DFT results

Sb2Te3 [R-3m], under biaxial strain of +2% in the (0001) plane | CHGNet 0.3.0+D3(BJ) (machine-learned potential) | min. optical phonon freq. at Γ (imag. as negative): 19.43 cm^-1
V2MnCuS7 [C2] | PET-OMat-S (machine-learned potential) | min. optical phonon freq. at Γ (imag. as negative): 51.76 cm^-1
TiTaCSi [R3m] | DFT (PBE) | min. optical phonon freq. at Γ (imag. as negative): 143.3 cm^-1
ordered Sc0.25Al0.75N [Pmm2], with the lattice vectors of GaAl3N4 | DFT (PBE) | min. optical phonon freq. at Γ (imag. as negative): 173.5 cm^-1
WC-type MoC, uniaxial strain ε = +1% along [0001] | MACE-MPA-0 (machine-learned potential) | min. optical phonon freq. at Γ (imag. as negative): 439.3 cm^-1
HfAsI [P3m1], +1% biaxial strain in the (0001) plane | PBE+D3(BJ) | min. optical phonon freq. at Γ (imag. as negative): 76.45 cm^-1 | direction-averaged optical dielectric constant: 11.91
In6P5As [C222], under biaxial strain of -1.6% in the (001) plane | DFT (PBE) | min. optical phonon freq. at Γ (imag. as negative): 55.89 cm^-1
ordered Ga0.5Al0.5Sb [P3m1], uniaxial strain ε = +0.5% along [1-100] | PET-OMat-S+D3(BJ) (machine-learned potential) | min. optical phonon freq. at Γ (imag. as negative): 40.40 cm^-1
NbPb2ScO6 [P4/mmm] | r2SCAN meta-GGA | min. optical phonon freq. at Γ (imag. as negative): -214.4 cm^-1
Mo2VC3 [P-6m2] | SevenNet-l3i5 (machine-learned potential) | min. optical phonon freq. at Γ (imag. as negative): 82.26 cm^-1
PtNbTi2 [Fm-3m] | PET-OMat-S (machine-learned potential) | min. optical phonon freq. at Γ (imag. as negative): 163.1 cm^-1
CaSrNCl [R3m], under biaxial strain of +2.4% in the (0001) plane | DFT (PBE) | min. optical phonon freq. at Γ (imag. as negative): 101.8 cm^-1 | direction-averaged optical dielectric constant: 4.652
WHfO5 [I4mm] | PET-MAD-S 1.6 (machine-learned potential) | min. optical phonon freq. at Γ (imag. as negative): -165.2 cm^-1
Cd2MgTe3 [Cmc21] | DFT (PBEsol) | min. optical phonon freq. at Γ (imag. as negative): 25.92 cm^-1
MoW2NbS8 [Pmm2] | PBE+D3(BJ) | min. optical phonon freq. at Γ (imag. as negative): 29.85 cm^-1
ordered ZnS0.5Te0.5 [P3m1], under biaxial strain of -1.5% in the (11-20) plane | DFT (PBEsol) | min. optical phonon freq. at Γ (imag. as negative): 42.78 cm^-1
AuCuAl2 [P-3m1] | EAM (force field) | min. optical phonon freq. at Γ (imag. as negative): 100.3 cm^-1
WCo3 [Pm-3m] | DFT (PBEsol) | min. optical phonon freq. at Γ (imag. as negative): 160.0 cm^-1
CdRbSb [P4/nmm], under biaxial strain of +1.2% in the (001) plane | DFT-LDA | min. optical phonon freq. at Γ (imag. as negative): 33.73 cm^-1
WTeO6 [R-3], +3% biaxial strain in the (0001) plane | DFT (PBE) (remark: doubtful) | min. optical phonon freq. at Γ (imag. as negative): 121.0 cm^-1
MoP [P-6m2] | DFT (PBE) | min. optical phonon freq. at Γ (imag. as negative): 396.2 cm^-1
GaYN2 [P3m1], (0001) biaxial strain, ε∥ = +2.4%, ε⊥ = 0 | DFT (PBEsol) | min. optical phonon freq. at Γ (imag. as negative): 123.2 cm^-1
ZrCaSc2O6 [R3] | SevenNet-l3i5 (machine-learned potential) | min. optical phonon freq. at Γ (imag. as negative): 163.3 cm^-1
S [P3121], +1.6% biaxial strain in the (11-20) plane | PET-OMat-S+D3(BJ) (machine-learned potential) | min. optical phonon freq. at Γ (imag. as negative): 127.0 cm^-1